Simulation summary

At the PBEsol on HSE06 geometries level, an O vacancy (charge +2; 1.4 Å into the amorphous SiO2 from the interface; nearest its centre are Si at 2.2 Å, O at 2.3 Å and O at 2.3 Å) in a stack of SiO2 on GaN(1-100) (remark: atoms' shifts narrowly missed their lab check; one small model of the interface) shows an initial-state contribution to the defect-induced Si 2p binding-energy shift of an atom 2.8 Å from the defect's center of 0.93 eV, an initial-state contribution to the defect-induced N 1s binding-energy shift of an atom 2.9 Å from the defect's center of 0.92 eV, a defect-induced O 1s core-level binding energy shift (initial-state approximation, single atom at 3.0 Å from the defect centre, lower-valued of 2 groups there) of 0.80 eV, a defect-induced ΔEB(O 1s) (initial state, one atom 3.0 Å from the defect center, higher of 2 distinct values there) of 1.49 eV, an initial-state contribution to the defect-induced Ga 2p binding-energy shift of an atom 3.0 Å from the defect's center of 1.02 eV and an initial-state contribution to the defect-induced Ga 2p binding-energy shift of an atom 3.3 Å from the defect's center of 0.89 eV.